Crystal & Symmetry & System & Theory & Result \\
\hline
(10-11)-oriented Co5Ge3 surface & P63/mcm & t_film = 7.4 Å & DFT-r2SCAN & E_vac − EF 4.5 eV \\
ordered CaZnSi0.5Ge0.5 & P-6m2 & neutral point defect V_{Ca}, 24 atoms/cell & DFT (LDA) & DOS near EF (about ±0.4 eV) 0.402 states/eV per atom \\
(100)-oriented Ni2AuIn surface & I-4m2 & t_film = 3.8 Å & DFT-PBEsol & DOS near EF (about ±0.2 eV) 1.179 states/eV per atom; spin polarization around the Fermi energy -51.21 %; highest spin magnetic moment among all atomic sites 0.390 μ_B \\
BaMgAu & P31m & neutral point defect Mg_{i}, 27 atoms/cell & DFT-r2SCAN & largest host-atom relaxation distance 0.922 Å \\